Simulation summary

Calculations on Na2WTcO6 [No. 2] with r²SCAN+U yield a D_calc of 6.24 g/cm3.

With r²SCAN+U, we obtain for Mn2TiMoO6 [P1] a D_calc of 5.14 g/cm3.

With r²SCAN+rVV10, we obtain for LiMn2O4 [Imma] a largest atom-resolved magnetic moment of 3.21 μ_B, a magnetization of 0.00 T and a FM stabilisation energy against the most favourable competing order of -34 meV per magnetic atom.

With r²SCAN, we obtain for ScFeInAl4 [No. 123] a formation energy of -0.3 eV/atom.